First-principles data

r2SCAN+rVV10 gives a surface Ge atom (bonded to 4 Ge; 2.9 Å below the surface's top heavy atom; one of 9 alike) of Cl/Ge(111) (1 ML, one Cl on each top Ge) a length of the shortest germanium–germanium bond of 2.44 Å and a max. Ge-Ge bond distance of 2.45 Å.